First-principles data

Compound, System, Theory, Remark, "d(C_ads–Ti_surf), shortest [Å]", Vertical distance of the precursor's Ru above the undisturbed layer's highest heavy atom [Å], Bader charge of the adsorbate [e]
"TiN (100), bare", "bis(ethylcyclopentadienyl)ruthenium adsorbed on a full inhibitor layer of imidazole (bound by imidazole → C3H3N2* + ½ H2; 3.9 per nm²), less one molecule per cell,, surface cell area 1.78 nm²", r2SCAN+rVV10, "the inhibitors move aside, over an unknown barrier", 2.62, 0.4, 0.10